r²SCAN+rVV10 shifted to the HSE06 gap gives K$_2$Mn$_2$C$_{12}$O$_{12}$·2H$_2$O [P2$_1$/c] an index of refraction along b at a wavelength of 589 nm of 1.75, an index of refraction along c at a wavelength of 589 nm of 1.79 and a refractive index at 589 nm normal to the bc plane of 1.83.

r2SCAN predicts that intermetallic Zr$_4$TiFe$_5$ [P4/mmm] has an electric field gradient (EFG) V$_{zz}$ at titanium nuclei of 0.97 ×10²¹ V/m², a (V$_{xx}$ − V$_{yy}$)/V$_{zz}$ at the Ti site of 0.00, a Ti NQCC (absolute value) of 5.81 MHz and a maximum titanium nuclear quadrupole resonance (NQR) frequency of 1.24 MHz.